Calculated properties

BLYP gives CaCuIn2(010) surface (space group Cmcm) (10.6 Å film) a N(E) within ~0.2 eV of E_F of 0.379 states/eV per atom.
N12 predicts that Pt2Ni (space group I4/mmm) has a N(E) within ~0.2 eV of E_F of 1.388 states/eV per atom, a Fermi-surface average of v_F of 3.574 10⁵ m/s, a near-E_F spin polarization of -37.70 % and a highest spin magnetic moment among all atomic sites of 0.739 μ_B.
r2SCAN+SOC predicts that TaNb2Mo3(010) surface (space group Amm2) (6.4 Å film) has a N(E) within ~0.2 eV of E_F of 1.218 states/eV per atom.
r2SCAN+D3(BJ) gives Mg4La2PtAg(110) surface (space group Amm2) (3.9 Å film) a N(E) within ~0.2 eV of E_F of 0.835 states/eV per atom.
vdW-DF-cx predicts that hexagonal Ta2N (space group P-31m) has a N(E) within ~0.2 eV of E_F of 0.334 states/eV per atom.
LDA gives TiNb (space group P4/nmm) a N(E) within ~0.2 eV of E_F of 1.757 states/eV per atom and a Fermi-surface average of v_F of 3.182 10⁵ m/s.
HISS gives Ni3AuBi8(0001) surface (space group R-3) (7.5 Å film) (remark: doubtful: the cells may differ in a second way, such as a distortion that only some of them made, so their differences needn't come from the stated change) a N(E) within ~0.2 eV of E_F of 0.363 states/eV per atom.
HSE predicts that the (10-11) surface of Ca4Zn2Al (space group R-3m) (8.7 Å film) has a N(E) within ~0.2 eV of E_F of 0.569 states/eV per atom.
GGA-PBEsol predicts that a (0001)-oriented film of Fe7Ni2 (about 7 Å thick ({111} on the underlying cubic axes), with Ru for the outermost Fe) has a N(E) within ~0.2 eV of E_F of 1.800 states/eV per atom, a near-E_F spin polarization of 0.16 % and a highest spin magnetic moment among all atomic sites of 2.394 μ_B.
GGA-PBEsol predicts that NbNiAs(001) surface (space group Pnma) (7.2 Å film) has a N(E) within ~0.2 eV of E_F of 0.647 states/eV per atom.
GGA-PBEsol gives the (110) surface of full-Heusler HfNi2Sn (space group Fm-3m) (8.8 Å film) a N(E) within ~0.2 eV of E_F of 0.718 states/eV per atom.
HSE gives Hf5Mn4Ga(110) surface (space group P4/mmm) (4.5 Å film) a N(E) within ~0.2 eV of E_F of 0.519 states/eV per atom, a near-E_F spin polarization of -1.29 % and a highest spin magnetic moment among all atomic sites of 3.898 μ_B.